DFT results

## tetragonal lithium tetrabromopalladate(II) in P4/mmm, no. 123
DFT-LDA results
CBM effective mass: 0.52 m_e

## triclinic H2O3Te in P1, no. 1
rev-vdW-DF2 results
CBM effective mass: 0.81 m_e